DFT results

r2SCAN+U shifted to the HSE06 gap predicts that Ca₂CoNbO₆ (P2₁/c, no. 14) has a refractive index at 589 nm (at 8° from c) of 2.32, a refractive index at 589 nm (nearly perpendicular to the bc plane) of 2.33 and a refractive index at 589 nm (along b) of 2.34.
r2SCAN shifted to the HSE06 gap predicts that Eu₄B₄O₁₁F₂ (C2/c, no. 15) has a refractive index at 589 nm (at 21° from a) of 2.02, a refractive index at 589 nm (at 20° from c) of 2.16 and a refractive index at 589 nm (along b) of 2.16.
r2SCAN shifted to the HSE06 gap predicts that Ba₇Pd(BO₃)₆ (R-3, no. 148) has a refractive index at 589 nm (across c) of 2.02 and a refractive index at 589 nm (along c) of 2.07.
r2SCAN shifted to the HSE06 gap predicts that beryllium diphosphide (P2₁/c, no. 14) has a refractive index at 589 nm (along b) of 3.07, a refractive index at 589 nm (perpendicular to the bc plane) of 3.14 and a refractive index at 589 nm (along c) of 3.30.
r2SCAN+rVV10 shifted to the HSE06 gap gives C14H10N2O4S (P-1) a refractive index at 589 nm (at 33° from a) of 1.72, a refractive index at 589 nm (at 28° from b) of 1.88 and a refractive index at 589 nm (at 27° from c) of 2.26.
r2SCAN shifted to the HSE06 gap gives Ca3Y2UN6 (C2/m) a refractive index at 589 nm (perpendicular to the ab plane) of 2.59, a refractive index at 589 nm (along b) of 2.72 and a refractive index at 589 nm (along a) of 2.73.
r2SCAN+rVV10 shifted to the HSE06 gap gives CsAg₅Cl₈ (P-1, no. 2) a refractive index at 589 nm (at 54° from b) of 0.81, a refractive index at 589 nm (at 40° from c) of 1.36 and a refractive index at 589 nm (at 34° from a) of 1.92.
r2SCAN+rVV10 shifted to the HSE06 gap gives C13H17NO3S3 (P-1) a refractive index at 589 nm (at 32° from c) of 1.70, a refractive index at 589 nm (at 22° from b) of 1.81 and a refractive index at 589 nm (nearly perpendicular to the bc plane) of 1.84.
r2SCAN+rVV10 shifted to the HSE06 gap gives KAc₂PaSe₆ (R3, no. 146) a refractive index at 589 nm (across c) of 2.46 and a refractive index at 589 nm (along c) of 2.45.
r2SCAN shifted to the HSE06 gap predicts that Sr₃PdSi₂ (P2₁/c, no. 14) has a refractive index at 589 nm (along b) of 2.92, a refractive index at 589 nm (at 51° from c) of 3.02 and a refractive index at 589 nm (at 34° from a) of 3.39.
r2SCAN+U shifted to the HSE06 gap predicts that FePuF₅ (C2/c, no. 15) has a refractive index at 589 nm (along b) of 1.51, a refractive index at 589 nm (at 4° from c) of 1.52 and a refractive index at 589 nm (nearly perpendicular to the bc plane) of 1.54.
r2SCAN+rVV10 shifted to the HSE06 gap gives C11H9F3N4O2 (P-1) a refractive index at 589 nm (at 40° from b) of 1.50, a refractive index at 589 nm (at 34° from c) of 2.03 and a refractive index at 589 nm (at 53° from a) of 2.50.
r2SCAN+rVV10 shifted to the HSE06 gap gives K₂PdBrCl₃ (Amm2, no. 38) a refractive index at 589 nm (along a) of 1.64, a refractive index at 589 nm (along b) of 1.88 and a refractive index at 589 nm (along c) of 1.93.
r2SCAN+rVV10 shifted to the HSE06 gap predicts that C₂₆H₁₀N₄S₄ (P-1, no. 2) has a refractive index at 589 nm (at 48° from c) of 0.90, a refractive index at 589 nm (at 35° from b) of 1.15 and a refractive index at 589 nm (at 36° from a) of 2.28.
r2SCAN shifted to the HSE06 gap predicts that RbK₂ZnH₅ (I4/mcm, no. 140) has a refractive index at 589 nm (across c) of 1.71 and a refractive index at 589 nm (along c) of 1.73.
r2SCAN+U shifted to the HSE06 gap gives AgVO(AsO₄) (C2/c, no. 15) a refractive index at 589 nm (perpendicular to the bc plane) of 2.19, a refractive index at 589 nm (along b) of 2.43 and a refractive index at 589 nm (along c) of 2.78.
r2SCAN+U shifted to the HSE06 gap gives Mn₆TiO₁₂ (P-1, no. 2) a refractive index at 589 nm (at 33° from c) of 2.94, a refractive index at 589 nm (at 38° from b) of 3.02 and a refractive index at 589 nm (at 45° from a) of 3.25.
r2SCAN shifted to the HSE06 gap predicts that Pb₄Zr₂Ta₂O₁₃ (P1, no. 1) has a refractive index at 589 nm (along a) of 2.34, a refractive index at 589 nm (at 44° from b) of 2.34 and a refractive index at 589 nm (at 58° from c) of 2.37.
r2SCAN shifted to the HSE06 gap gives Ba₂NbVS₆ (C2/m, no. 12) a refractive index at 589 nm (nearly perpendicular to the ab plane) of 3.63, a refractive index at 589 nm (along b) of 3.52 and a refractive index at 589 nm (at 8° from a) of 3.84.
r2SCAN+rVV10 shifted to the HSE06 gap predicts that Rb₃Cr₂NpSe₆ (C2/m, no. 12) has a refractive index at 589 nm (along a) of 1.95, a refractive index at 589 nm (along b) of 2.00 and a refractive index at 589 nm (perpendicular to the ab plane) of 2.52.
r2SCAN shifted to the HSE06 gap with spin–orbit coupling predicts that UO₂Br₂·3H₂O (P2₁/c, no. 14) has a refractive index at 589 nm (at 6° from a) of 1.80, a refractive index at 589 nm (along b) of 1.81 and a refractive index at 589 nm (nearly perpendicular to the ab plane) of 1.85.
r2SCAN+rVV10 shifted to the HSE06 gap predicts that Cs₃Er₂PuS₆ (C2/m, no. 12) has a refractive index at 589 nm (nearly perpendicular to the ab plane) of 2.12, a refractive index at 589 nm (at 6° from a) of 2.23 and a refractive index at 589 nm (along b) of 2.23.
r2SCAN shifted to the HSE06 gap gives Na₂AgPdF₆ (P1, no. 1) a refractive index at 589 nm (at 16° from b) of 2.48, a refractive index at 589 nm (at 47° from a) of 2.32 and a refractive index at 589 nm (at 39° from c) of 2.75.
r2SCAN+rVV10 shifted to the HSE06 gap gives KSn₃Cl₇ (C2/m, no. 12) a refractive index at 589 nm (at 17° from c) of 2.18, a refractive index at 589 nm (at 35° from a) of 2.25 and a refractive index at 589 nm (along b) of 2.37.